Simulation summary

compound & space group & case & theory & remark & highest phonon wavenumber at q = 0 (without LO–TO splitting) [1/cm] \\
\hline
In$_{2}$SbGaAlAs$_{5}$ & Cm, #8 & ε_[001] = +3%, uniaxial & SevenNet-0 (machine-learned potential) & without LO-TO splitting & 292 \\